| Formula | Space group | Case | Functional | Remark | Result |
|---|---|---|---|---|---|
| Ca-substituted wurtzite ZnO (8.33% cation-site substitution) | - | (0001) film, +3% epitaxial strain, one Zn$_{44}$Ca$_4$O$_{48}$ SQS supercell | LDA | not checked against measurements | lattice constant a 3.328 Å; lattice constant c 4.967 Å |
| second intermediate in the aqueous cleavage of the Si-O bond of Si(OH)2F-OSi(OH)3 (a cluster model of SiO2) by H2O2 (keeping its O-O bond) | - | 3 further explicit waters, etchant at 1 mol/L, associative path; at this point: adduct | B3LYP-D4/C-PCM | - | Si-O distance (bond to the leaving group) 1.844 Å |
| YAu$_2$Si$_2$ | I4/mmm, tetragonal | r2SCAN-relaxed structure | PBEsol | - | product ρλ of resistivity and mean free path (constant mean free path, along a) 17.7 ×10⁻¹⁶ Ω m²; product ρλ of resistivity and mean free path (constant mean free path, along c) 14.9 ×10⁻¹⁶ Ω m²; product ρλ of resistivity and mean free path (constant mean free path, from the conductivity's mean over directions) 16.7 ×10⁻¹⁶ Ω m² |
| the aqueous cleavage of the Si-O bond of Si(OH)2-O in the ring Si(OH)2O(Si(OH)2O)3 (a cluster model of SiO2) by H3PO4 | - | 3 further explicit waters, etchant at 1 mol/L, an alternative to the lowest path found, associative path | r²SCAN-D4/SMD//B3LYP-D4 | this method missed its lab check | Gibbs energy barrier at 25 °C (largest rise from the reactants or any minimum reached first) 74.8 kJ/mol |
| Co + Br dissociation channel of the isolated CoBr molecule | - | - | B2GP-PLYP-D3(BJ)//ωB97X-D3(BJ) | not checked against measurements; the double hybrid and the other functionals disagree; spin-contaminated; an electronic state is unsure | bond dissociation energy at 0 K 2.68 eV |
| gaseous MoCl3(OiPr) | - | name: trichloro(isopropoxo)molybdenum | ωB97X-D3(BJ) | - | shortest Mo-Cl distance (center to ligand) 2.242 Å; longest Mo-Cl distance (center to ligand) 2.254 Å; Mo-O distance 1.826 Å; smallest Cl-Mo-Cl angle 104 degrees; largest Cl-Mo-Cl angle 109 degrees; smallest Cl-Mo-O angle 107 degrees |
| aqueous oxidation of the Si-Si bond of SiH(GeH3)2-SiH3 (a cluster model of SiGe) by HO2⁻ | - | 3 additional explicit water molecules, 1 M etchant, stepwise oxidation | PBE0-D3(BJ)/SMD//B3LYP-D4 | this method missed its lab check | Gibbs energy barrier at 25 °C (largest rise from the reactants or any minimum reached first) 49.7 kJ/mol; log10 of the Eyring rate per bond in s⁻¹ (25 °C, 1 mol/L of etchant) 4.1 |
| a-SiO$_2$ on ($\bar{2}$01)-oriented β-Ga$_2$O$_3$ | - | Si atom (bonded to 4 O at 1.60 to 1.63 Å; 6.1 Å into the amorphous SiO2 from the interface) in a stack | HSE06 ΔSCF | atoms' shifts narrowly missed their lab check; one small model of the interface; the frozen core made Si's shifts 12% too large in test molecules | core-level Si 2p binding-energy shift (relative to the mean line inside the amorphous SiO2) -0.05 eV |
| monoclinic ZrO$_2$ | - | oxygen divacancy, charge -1, spin 1/2, on the O site with 4 Zr at a mean 2.21 Å and the O site with 4 Zr at a mean 2.21 Å, about Ci symmetry, nucleus: Zr with 5 O at 2.06 to 2.26 Å, with the most spin, mean of 2 alike | HSE06 | not checked against measurements; the sign means little, as η is near 1 | quadrupole coupling eQVzz/h of ⁹¹Zr -23.9 MHz; field-gradient asymmetry η 0.91 |
| α-quartz SiO$_2$ | - | silicon-site zirconium neighboring an oxygen vacancy, charge +1, spin 1/2, about C1 symmetry, nucleus: O with 1 Si at 1.63 Å and 1 Zr at 1.89 Å, 4.57 Å from the atom with the most spin | PBEsol on HSE06 geometries | this charge is never the stable one | isotropic ¹⁷O hyperfine coupling a -0.55 MHz; axial ¹⁷O hyperfine coupling b (A∥ = a + 2b) -2.53 MHz; quadrupole coupling eQVzz/h of ¹⁷O -2.47 MHz; net spin on the atom (in its Voronoi cell) 0.015 electrons |
| layered hexagonal GaN alloyed with Sc (50% of the cation sublattice), flat layers imposed | - | +1% biaxial strain relative to the wurtzite phase's (0001) plane, one Ga$_{24}$Sc$_{24}$N$_{48}$ SQS cell | LDA | not checked against measurements | lattice constant a 3.392 Å; lattice constant c 4.569 Å |
| decomposition of adsorbed SiHN(C(CH$_3$)(NCH$_3$))(CH$_3$) to adsorbed Me-amd and SiH on Ni-terminated δ-phase Ni$_2$Si(100) (lattice parameters b < a < c) | - | Me-amd: N,N'-dimethylacetamidinate | optB88-vdW//rev-vdW-DF2 | not checked against measurements | reaction energy (each species adsorbed separately) 0.18 eV |